CuAl2-type NiZr₂ by GGA-PBEsol (remark: without LO-TO splitting) => highest zone-center phonon frequency 226 cm⁻¹